CdZr₃H [Pm3̄m, no. 221] was studied in r²SCAN, where its volume equals 17.9 Å^3/atom.
InAlI4 [P21/m] was studied in r²SCAN+rVV10, where its volume equals 41.1 Å^3/atom.
FrAcS2 [R-3m] was studied in r²SCAN+rVV10, where its volume equals 35.5 Å^3/atom.
GaCoLa [P2₁/c, no. 14] was studied in r²SCAN, where its volume equals 20.7 Å^3/atom.
Within r²SCAN, Ga₂InAu₆ [C2/c, no. 15] is found to have a volume of 18.4 Å^3/atom.
Within r²SCAN, Ru₃Y₂Ge [R3̄m, no. 166] is found to have a volume of 17.8 Å^3/atom.
Within r²SCAN, AlMgF₆ [Fm3̄m, no. 225] is found to have a volume of 13.2 Å^3/atom.
WSrN₃ [C2/m, no. 12] was studied in r²SCAN, where its volume equals 15.2 Å^3/atom.
AlCo₄CuSe₈ [F4̄3m, no. 216] was studied in r²SCAN, where its volume equals 18.2 Å^3/atom.
Within r²SCAN, RaBAsO₅ [P3₁21, no. 152] is found to have a volume of 14.5 Å^3/atom.
VY₃Li₃S₈ [R3̄m, no. 166] was studied in r²SCAN, where its volume equals 20.7 Å^3/atom.
Au₂AgMg₈ [Immm, no. 71] was studied in r²SCAN, where its volume equals 19.6 Å^3/atom.